DFT results

## SnZnO2 [Pm], (010) surface, 15.3 Å film
HSE03 results
ionization energy: 4.6 eV